Calculated properties

Task: estimate the harmonic transition-state theory on r2SCAN+rVV10//rev-vdW-DF2 result for the conversion of adsorbed RuF5 and adsorbed hydrogen into adsorbed RuF4 and adsorbed HF on Ru(0001) (remark: the same calculation in rev-vdW-DF2 missed its lab check on barriers; probably too high; only an estimate, as no saddle converged).
Answer: log10 of the forward rate constant in s⁻¹ (200 °C, per site at unit coverages) -1.7, log10 of the forward rate constant in s⁻¹ (300 °C, per site at unit coverages) 1.0, log10 of the forward rate constant in s⁻¹ (400 °C, per site at unit coverages) 2.9 and log10 of the backward rate constant in s⁻¹ (300 °C, per site at unit coverages) 4.2

Task: estimate the harmonic transition-state theory on rev-vdW-DF2 result for Si2H6(ads) → SiH3SiH2(ads) + H(ads) on Mo(110) at a (CH3)3CN precoverage of 2.9 nm⁻² (slab cell with a surface area of 1.75 nm²) (remark: this method missed its lab check on clean surfaces' barriers; it may split as it lands; the saddle is mainly another motion than the bond's breaking).
Answer: log10 of the forward rate constant in s⁻¹ (200 °C) 8.7, log10 of the forward rate constant in s⁻¹ (300 °C) 9.2 and log10 of the forward rate constant in s⁻¹ (400 °C) 9.6